Calculated properties

With DFT (PBEsol), we obtain for In3AlP3As (Amm2, No. 38) a calculated lowest direct bandgap of 0.864 eV.